First-principles data

- BaPb2BrF5 in P4/nmm: r²SCAN pressure shift rate of the highest-frequency vibrational mode 6.9 cm-1/GPa, Gruneisen parameter of the highest phonon mode 0.75, lowest mode Grüneisen constant from 50 cm-1 upwards 0.18, bulk modulus B 41 GPa
- orthorhombic Sr4FeNbO8 in Cmmm: r2SCAN+U pressure shift rate of the highest-frequency vibrational mode 8.6 cm-1/GPa, Gruneisen parameter of the highest phonon mode 1.35, lowest mode Grüneisen constant from 50 cm-1 upwards 0.14, bulk modulus B 131 GPa
- hexagonal SrAg5 in P6/mmm: r²SCAN pressure shift rate of the highest-frequency vibrational mode 7.3 cm-1/GPa, Gruneisen parameter of the highest phonon mode 2.76, lowest mode Grüneisen constant from 50 cm-1 upwards -1.1, bulk modulus B 70 GPa
- orthorhombic Sr2Mn2O5 in Pbam: r2SCAN+U pressure shift rate of the highest-frequency vibrational mode 5.8 cm-1/GPa, Gruneisen parameter of the highest phonon mode 1.06, lowest mode Grüneisen constant from 50 cm-1 upwards 0.58, bulk modulus B 119 GPa
- tetragonal RhHg2 in P4/mmm: r²SCAN pressure shift rate of the highest-frequency vibrational mode 4.7 cm-1/GPa, Gruneisen parameter of the highest phonon mode 2.45, lowest mode Grüneisen constant from 50 cm-1 upwards 0.6, bulk modulus B 104 GPa
- monoclinic BiSe2 in C2/m: r2SCAN+rVV10 pressure shift rate of the highest-frequency vibrational mode 3.3 cm-1/GPa, Gruneisen parameter of the highest phonon mode 0.34, lowest mode Grüneisen constant from 50 cm-1 upwards -0.4, bulk modulus B 27 GPa
- YCr2Si2 in I4/mmm: r²SCAN pressure shift rate of the highest-frequency vibrational mode 5.1 cm-1/GPa, Gruneisen parameter of the highest phonon mode 1.27, lowest mode Grüneisen constant from 50 cm-1 upwards 1.2, bulk modulus B 100 GPa
- double perovskite Ba2NiMoO6 in Fm-3m: r2SCAN+U pressure shift rate of the highest-frequency vibrational mode 5.5 cm-1/GPa, Gruneisen parameter of the highest phonon mode 1.02, lowest mode Grüneisen constant from 50 cm-1 upwards 0.56, bulk modulus B 144 GPa
- tetragonal Sr6N2Te3 in I4/mmm: r2SCAN+rVV10 pressure shift rate of the highest-frequency vibrational mode 5.2 cm-1/GPa, Gruneisen parameter of the highest phonon mode 0.45, lowest mode Grüneisen constant from 50 cm-1 upwards 0.44, bulk modulus B 41 GPa
- tetragonal Mn2As in P4/nmm: r²SCAN pressure shift rate of the highest-frequency vibrational mode 5.0 cm-1/GPa, Gruneisen parameter of the highest phonon mode 1.44, lowest mode Grüneisen constant from 50 cm-1 upwards 0.8, bulk modulus B 74 GPa
- orthorhombic Cs2LiVO4 in Cmc21: r²SCAN pressure shift rate of the highest-frequency vibrational mode 6.2 cm-1/GPa, Gruneisen parameter of the highest phonon mode 0.23, lowest mode Grüneisen constant from 50 cm-1 upwards -0.03, bulk modulus B 32 GPa
- hexagonal YbCdSn in P-62m: r²SCAN pressure shift rate of the highest-frequency vibrational mode 4.8 cm-1/GPa, Gruneisen parameter of the highest phonon mode 1.70, lowest mode Grüneisen constant from 50 cm-1 upwards 1.4, bulk modulus B 53 GPa